Calculations on ZnMnO2 in I-42d with HSE06 yield a calculated E_g of 2.14 eV.
With r²SCAN+U, we obtain for Np2O2BrCl in P4mm a calculated E_g of 1.64 eV.
With HSE06, we obtain for RbBBr4 in Pmn21 a calculated E_g of 5.93 eV.
With HSE06, we obtain for RbScAu2Sb2 in P-3m1 a calculated E_g of 0.00 eV.